Computed values

According to hybrid DFT (HSE06), a neutral Al antisite on the As site in AlGa3P2As2 [Cmm2] (32-atom cell) (remark: doubtful: the moment doesn't fit the electron count, so bands are partly filled on this k-mesh) has a calculated largest gap near EF of 0.514 eV, a calculated HOMO-LUMO gap of 0.000 eV, a total spin moment ms of the cell of 0.500 μ_B and a maximum local spin moment of 0.083 μ_B.